{"compound": "InSbSeTe2", "space_group": "No. 11", "method": "DFT-LDA", "volume [Å³/atom]": 28.8}